Calculations on TiSiC2 in No. 186 with GW (G₀W₀@PBE) yield a calculated electronic band gap of 1.6 eV.